When tetragonal CdZnGe₂As₄ in I4̄ is calculated with r2SCAN meta-GGA, the bulk modulus B is 66 GPa.